Calculated properties

Crystal  Space group  Case  Theory  Result
rhombohedral calcium nitride chloride  No. 166  -  r²SCAN  E<sub>hull</sub> 0.0 meV per atom; cohesive energy per atom 4.39 eV atom⁻¹; mass density 2.84 g/cm^3
trigonal VMg<sub>2</sub>O<sub>3</sub>  No. 164  calculated at 300 K  r2SCAN+U  a-axis lattice thermal conductivity 34 W/m·K; lattice thermal conductivity along the b axis 34 W/m·K; lattice thermal conductivity κ<sub>l</sub> in the c direction 25 W/m·K
C10H14B2CdCl4N2O4  P-1  holes  r2SCAN with spin–orbit coupling  Seebeck coefficient at 900 K and a carrier concentration of 1e+18 cm⁻³ 769 μV/K; Seebeck coefficient at 900 K and a carrier concentration of 1e+19 cm⁻³ 570 μV/K; Seebeck coefficient at 900 K and a carrier concentration of 1e+20 cm⁻³ 371 μV/K; Seebeck coefficient at 900 K and a carrier concentration of 1e+21 cm⁻³ 167 μV/K
orthorhombic KVO<sub>6</sub>S  No. 19  -  r²SCAN  avg. on-site spring constant k of K 29 N/m; avg. on-site spring constant k of V 651 N/m; avg. on-site spring constant k of S 1221 N/m; avg. on-site spring constant k of O 335 N/m
CuP2  P21/c  at 300 K  r²SCAN  cubic anharmonic force as a percentage of the harmonic force at classical thermal displacements 17; 100 × τ<sub>4ph</sub>⁻¹/τ<sub>total</sub>⁻¹ for heat-carrying modes 21; coherence contribution to lattice thermal conductivity in percent 6
Zn2InCr3S8  R-3m  at 300 K  r²SCAN  phonon thermal conductivity in the a direction inside one 100 nm grain 5.1 W/m·K; lattice contribution to the thermal conductivity along b within one grain of size 100 nm 5.1 W/m·K; lattice thermal conductivity along the c axis within a single 100 nm grain 4.1 W/m·K
TiTa2C3  Immm  -  r²SCAN  Ti RMS displacement per axis at 298 K 0.055 Å; Ta RMS displacement per axis at 298 K 0.049 Å; C RMS displacement per axis at 298 K 0.056 Å
orthorhombic ZnMg<sub>3</sub>O<sub>4</sub>  No. 65  -  r²SCAN  relative change in cell parameter a (%) for a relative volume change of 1% 0.33; relative change in lattice constant b (%) for a volume expansion of 1% 0.33; linear strain along c (%) per 1% increase in volume 0.33